[optB86b-vdW on r2SCAN geometries] hexagonal WC (space group P6̄m2, #187), vacancy-mediated migration of Pt, on the C sublattice, in a pair with one C vacancy (remark: not checked against measurements; an upper bound; activation energies built on it missed their lab check): migration energy in the (001) plane = 3.96 eV, upper bound on the migration barrier for three-dimensional diffusion = 4.91 eV, highest saddle-point energy for solute jumps, relative to the most stable solute–vacancy pair = 1.80 eV
[rev-vdW-DF2] atomic Si on the ferromagnetic Ni(111) surface, lowest-energy site at a coverage of 2.1 Si/nm²: Si vib. freq. (fixed host, min. of 3 modes) = 171 cm^-1, second lowest of the three Si normal-mode frequencies in a rigid host = 174 cm^-1, highest of the three Si normal-mode frequencies in a rigid host = 336 cm^-1
[HSE06 ΔSCF on r2SCAN geometries] 2H-MoS2 (space group P63/mmc), Ti on Mo's site next to interstitial H, 2H polytype, at the measured lattice, charge -1, atom: S with 1 Ti at 2.39 Å and 2 Mo at 2.41 Å, 2.4 Å from the defect (remark: such values missed their lab check, which had only other elements): ΔEB(S 2p) relative to the perfect crystal = -0.97 eV
[ωB97M-V/SMD//B3LYP-D4] TS2 for cleavage of the Al–Sb bond of the AlSb model cluster AlCl₂(H₂O)-SbH₂ by HF in water, 3 further explicit waters, etchant at 1 mol/L, a path on which the metal first binds the new group; at this point: Al-Sb breaks and 2 H transfers: Wiberg bond order between the central Al and the leaving Sb = 0.61, IAO partial charge of the central Al = 1.04 e, leaving Sb atom charge (IAO) = 0.11 e
[PBEsol ΔSCF on r2SCAN+rVV10 geometries] amorphous InGaZnO₄ with 6.9 OH groups/nm², O atom (in C4H11O3Si; bonded to C and Si; accepting an H bond from O) of the adsorbed product of the step O-Si(OEt)3* + H2O → O-Si(OH)(OEt)2* + EtOH (earlier: Si(OEt)4 binds at O-H and loses OEt as EtOH), surface coverage 0.86 nm⁻² (remark: its lab check passed, but had no case like this; one small patch, and a learned potential made the glass; the surface is metastable, as it has a lower form; the product may have lower forms): O 1s core-level binding energy (CLBE, from the surface's pre-adsorption vacuum level, aligned to one measured peak) = 536.82 eV, O 1s CLS relative to the substrate component = 2.17 eV
[BEEF-vdW on rev-vdW-DF2 geometries] pristine MgO(100), ordered monolayer of the sulfonic acid C18H38O3S (R-SO3H → RSO3* + H*, R = octadecyl, H* on a surface anion), coverage 3.25 molecules nm⁻², 2 per surface cell (remark: this kind of calculation missed its lab check; such changes were mostly too negative): coating-induced work function change Δφ from the vacuum level shift under flat-band conditions = 1.10 eV
[r2SCAN+rVV10] β-Si₃N₄(0001) covered with NH₂ (6.0 nm⁻²) and NH (6.0 nm⁻²), band of the C-H stretch of CH bonded to two C and Ru (4 modes per cell) at the reacting site after the step N-H* + Ru(EtCp)(dmpd) → N-Ru(EtCp)* + Hdmpd (dmpd = 2,4-dimethylpentadienyl), 1.5 nm² surface cell (remark: such values missed their lab check in r2SCAN+rVV10; the product may have lower forms): intensity-weighted average harmonic wavenumber = 3196 cm^-1, anharmonic vibrational frequency in the Morse approximation = 3067 cm^-1, harmonic vibrational frequency upon H-to-D isotopic substitution = 2367 cm^-1
[DD-PBE0 on HSE06 geometries] anatase TiO₂, Ti-site Co, charge +2, spin 3/2, about C1 symmetry, nucleus: O with 1 Co at 1.78 Å and 2 Ti at 2.20 to 2.38 Å, 1.78 Å from the atom with the most spin (remark: a lower, rearranged state exists): ¹⁷O Fermi contact term = -17.2 MHz, ¹⁷O dipolar hyperfine coupling T (A∥ = a_iso + 2T) = -36.3 MHz, quadrupolar coupling constant χ of oxygen-17 = -9.36 MHz, local spin population from Voronoi analysis = 0.823 electrons